{"compound": "HPN2", "space_group": "P212121", "system": "neutral N vacancy (2-fold site), 32-atom cell, from the pure elements", "method": "hybrid DFT (HSE06)", "formation energy [eV]": 3.29}
{"compound": "Nb2WMoSe8", "space_group": "P3m1", "system": "neutral Nb vacancy (site 2 of 2), 36-atom cell, from the pure elements", "method": "r2SCAN+rVV10", "formation energy [eV]": 4.98}
{"compound": "NbMo₄", "space_group": "I4/m", "system": "hafnium on the niobium site, 1 in 5", "method": "hybrid DFT (HSE06)", "remark": "doubtful: it includes the strain energy of another functional's geometry", "substitution energy [eV]": 0.28}
{"compound": "HfZnAl2", "space_group": "P4/mmm", "method": "SCAN+rVV10", "density of states within about 0.4 eV of the Fermi level [states/eV per atom]": 0.254}
{"compound": "Si4Ge3Sn", "space_group": "Cmm2", "system": "B substituting for Si (next to 1 Ge, 2 Si and 1 Sn), 1 in 16", "method": "MACE-MPA-0 (machine-learned potential)", "substitution energy [eV]": 0.78}
{"compound": "ThPbBr₆", "space_group": "P-31c", "method": "MACE-MPA-0 (machine-learned potential)", "formation energy [eV per atom]": -1.62}
{"compound": "NiCuZnAl", "space_group": "P4mm", "system": "neutral copper vacancy, 32-atom cell", "method": "DFT (r2SCAN)", "mean outward shift of the defect site's first shell of neighbours [Å]": -0.024, "largest shift of a host atom [Å]": 0.084}
{"compound": "SrBe₂PAs", "space_group": "I4mm", "system": "(100) surface, 7.4 Å film", "method": "hybrid DFT (HSE06)", "remark": "doubtful: the cells may differ in a second way, such as a distortion that only some of them made, so their differences needn't come from the stated change", "electron affinity [eV]": 3.39}
{"compound": "Hf₂TaS₃Te₃", "space_group": "Cm", "system": "2D slab, 1 layer", "method": "HSE03", "computed band gap [eV]": 0.00}
{"compound": "WMo₂Se₃Te₃", "system": "neutral selenium-on-tellurium antisite (next to 2 Mo and 1 W) in a sheet, 27-atom cell", "method": "hybrid DFT (HSE06)", "height between the outermost atoms [Å]": 3.778, "mean outward shift of the defect site's first shell of neighbours [Å]": -0.016, "largest shift of a host atom [Å]": 0.061}
{"compound": "Sc2RhGa8", "space_group": "Cmmm", "method": "r2SCAN-L", "density of states within about 0.4 eV of the Fermi level [states/eV per atom]": 0.329}
{"compound": "Ti₂GaC MAX phase", "space_group": "P6₃/mmc", "system": "silicon on the gallium site, 1 in 8", "method": "hybrid DFT (HSE06)", "density of states within about 0.4 eV of the Fermi level [states/eV per atom]": 0.253}
{"compound": "Fe₅Al₈", "space_group": "I-43m", "system": "titanium on the iron site (12-fold site), 1 in 10", "method": "DFT-PBEsol", "density of states within about 0.4 eV of the Fermi level [states/eV per atom]": 0.645, "spin polarisation near the Fermi level [%]": -39.68, "net spin moment of the cell [μB]": 11.43, "largest spin moment on one atom [μB]": 1.815}
{"compound": "MgCd₅Se₂Te₄", "space_group": "P3m1", "system": "neutral selenium vacancy (site 2 of 2), 36-atom cell", "method": "DSH", "computed widest gap near the Fermi level [eV]": 1.924, "computed gap between filled and empty levels [eV]": 1.924}
{"compound": "Sc2ZrCoCu2Al3", "space_group": "Amm2", "system": "(010) surface, 5.7 Å film", "method": "DFT (r2SCAN)", "surface energy [J/m²]": 1.66}
{"compound": "TiSiO₄ (titanium orthosilicate)", "space_group": "P-42₁m", "system": "(100) surface, 10.9 Å film", "method": "TM", "ionization potential [eV]": 7.63}